Computed values

vdW-DF3-opt2 gives BiAlO3 (Cm) a magnetic moment of 0.00 μ_B/atom.

r²SCAN predicts that Pd3Au4Sn (#99) has a magnetic moment of 0.00 μ_B/atom.

r2SCAN+rVV10 predicts that lutetium orthoarsenate (LuAsO4) (#88) has a magnetic moment of 0.00 μ_B/atom.

PBE0 predicts that PbCd2F6 (#71) has a magnetic moment of 0.00 μ_B/atom.

PBE gives CoNi3Be4 (#123) a magnetic moment of 0.00 μ_B/atom.

HSE06 gives Be(HCO3)(OH) (#4) a magnetic moment of 0.00 μ_B/atom.

PBE gives Sr3Co2O5Cl2 (#71) a magnetic moment of 0.00 μ_B/atom.

r²SCAN gives LuGaN2 (#156) a magnetic moment of 0.00 μ_B/atom.

r²SCAN predicts that Ca2Mn5Al3 (#139) (remark: the magnetic order is undecided) has a magnetic moment of 1.17 μ_B/atom.

r²SCAN gives KSbSe2 (#9) a magnetic moment of 0.00 μ_B/atom.

r2SCAN+rVV10 gives Li2EuGeS4 (I-42m) (remark: the magnetic order is undecided) a magnetic moment of 0.00 μ_B/atom.

r2SCAN+D4 gives Y2ScO3Cl3 (Cmme) a magnetic moment of 0.00 μ_B/atom.

r2SCAN+U predicts that KLaBiFeO6 (#4) has a magnetic moment of 0.00 μ_B/atom.

r²SCAN gives BaAc2P2 (#129) a magnetic moment of 0.02 μ_B/atom.

r2SCAN+rVV10 gives CoAuO2 (R-3m) a magnetic moment of 0.00 μ_B/atom.

r²SCAN predicts that Co2IrH5 (P1) has a magnetic moment of 0.00 μ_B/atom.